DFT results

Crystal & System & Functional & Remark & Result \\
\hline
bare wurtzite ZnO(10-10) after O → 2 F substitution at 0.7 nm⁻² & recoil ejection of ZnF from the surface, kick along the outward normal to the group ZnF as a whole with ligands that it shared with its neighbours, which has 2 Zn-O, 1 Zn-F and 1 F-Zn bonds to the surface and whose Zn lies 1.36 Å below the highest atom, 1.34 nm² cell at 0 K & PBEsol on r2SCAN geometries & not checked against measurements & unrelaxed removal energy of neutral ZnF (all atoms fixed) 5.92 eV \\
originally bare monoclinic ZrO2(-111) on which O has been replaced by 2 F at 3.0 per nm² & recoil ejection of Zr from the surface, kick along the outward normal to the Zr atom, which has 4 Zr-O and 3 Zr-F bonds to the surface and lies 1.76 Å below the highest atom, 1.33 nm² cell at 0 K & PBEsol on r2SCAN geometries & not checked against measurements; the free atom's calculated spin isn't the real one's & energy cost of removing a neutral zirconium atom with all atomic positions fixed 25.31 eV \\
(100) surface of molybdenum, initially bare, with 5.1 nitrogen atoms added per square nanometer & recoil ejection of Mo from the surface, kick along the outward normal to the Mo atom, which has 9 Mo-Mo and 2 Mo-N bonds to the surface and lies 0.44 Å below the highest atom, 0.79 nm² cell at 0 K & r²SCAN & this method missed its lab check on differences between elements' cohesive energies & energy cost of removing a neutral molybdenum atom with all atomic positions fixed 7.63 eV \\
OH-saturated Si(111), one OH per top Si & recoil ejection of Si from the surface, kick along the outward normal to the Si atom, which has 4 Si-Si bonds to the surface and lies 2.92 Å below the highest atom, 1.15 nm² cell at 0 K & r2SCAN+rVV10 on r2SCAN geometries & the same calculation in r2SCAN missed its lab check on differences between elements' cohesive energies & energy cost of removing a neutral silicon atom with all atomic positions fixed 9.16 eV \\
bare Ir(100) & recoil ejection of Ir from the surface, kick along the outward normal to the Ir atom, which has 8 Ir-Ir bonds to the surface and is outermost, 1.18 nm² cell at 0 K & PBEsol on r2SCAN geometries & the same calculation in r2SCAN missed its lab check on differences between elements' cohesive energies & energy cost of removing a neutral iridium atom with all atomic positions fixed 9.45 eV \\
initially bare Al(111), then modified (added O: 7.3 per nm²) & recoil ejection of O from the surface, kick along the outward normal to the O atom, which has 3 O-Al bonds to the surface and is outermost, 0.83 nm² cell at 0 K & PBEsol on r2SCAN geometries & the same calculation in r2SCAN missed its lab check on differences between elements' cohesive energies & energy cost of removing a neutral oxygen atom with all atomic positions fixed 8.53 eV \\
bare anatase TiO2(101) & recoil ejection of O from the surface, kick 25° from the outward normal at a random open azimuth to the O atom, which has 2 O-Ti bonds to the surface and is outermost, 1.16 nm² cell at 0 K & r²SCAN & not checked against measurements & energy cost of removing a neutral oxygen atom with all atomic positions fixed 8.51 eV \\
Cl-covered Ge(111) with one Cl adsorbed on each first-layer Ge atom & recoil ejection of GeCl from the surface, kick along the outward normal to the group GeCl as a whole, which has 3 Ge-Ge bonds to the surface and whose Ge lies 2.16 Å below the highest atom, 1.25 nm² cell at 0 K & PBEsol on r2SCAN geometries & the same calculation in r2SCAN missed its lab check on differences between elements' cohesive energies & unrelaxed removal energy of neutral GeCl (all atoms fixed) 4.59 eV \\
rearranged form of amorphous SiO2 with OH, then modified (added HCl: 0.7 per nm²) & recoil ejection of HCl from the surface, kick along the outward normal to the group HCl as a whole, which has no covalent bonds to the surface and whose Cl lies 0.22 Å below the highest atom, 1.45 nm² cell at 0 K & PBEsol on r2SCAN geometries & not checked against measurements; a learned potential made the glass & unrelaxed removal energy of neutral HCl (all atoms fixed) 0.54 eV \\
bare TiN(100) + 8.4 O/nm² & recoil ejection of Ti from the surface, kick along the outward normal to the Ti atom, which has 1 Ti-N and 4 Ti-O bonds to the surface and lies 0.25 Å below the highest atom, 0.71 nm² cell at 0 K & PBEsol on r2SCAN geometries & not checked against measurements; the free atom's calculated spin isn't the real one's & energy cost of removing a neutral titanium atom with all atomic positions fixed 18.89 eV \\
hydroxylated monoclinic HfO2(001), with 7.6 bridging OH per nm², then modified (OH replaced by F: 0.9 per nm²) & recoil ejection of Hf from the surface, kick along the outward normal to the Hf atom, which has 5 Hf-O and 1 Hf-F bonds to the surface and lies 1.75 Å below the highest atom, 1.06 nm² cell at 0 K & HSE06 on r2SCAN geometries & not checked against measurements & energy cost of removing a neutral hafnium atom with all atomic positions fixed 25.16 eV \\
(100) face of Si0.5Ge0.5, 2×1 reconstructed and covered with one hydrogen per dimer atom, after gaining 2.4 HF units per square nanometer & recoil ejection of F from the surface, kick along the outward normal to the F atom, which has 1 F-Si bond to the surface and is outermost, 1.22 nm² cell at 0 K & PBEsol on r2SCAN geometries & not checked against measurements & energy cost of removing a neutral fluorine atom with all atomic positions fixed 7.00 eV \\